{"compound": "NH2/NH-terminated β-Si3N4(0001) (6.0 and 6.0 nm⁻², respectively)", "system": "reaction N-H* + N-B(NH2)2* → (N)2B(NH2)* + NH3 (condensation; following N-H* + BCl3 → N-BCl2* + HCl and then N-BCl2* + NH3 → N-BCl(NH2)* + HCl and then N-BCl(NH2)* + NH3 → N-B(NH2)2* + HCl; the grafted B is bonded to one NH of the surface), lateral cell size 1.50 nm²", "method": "HSE06-D3(BJ)//r2SCAN+rVV10", "remark": "not checked against measurements; includes a rearrangement after desorption", "energy change on desorption of the product molecule (adsorbed → gas) [eV]": -0.09}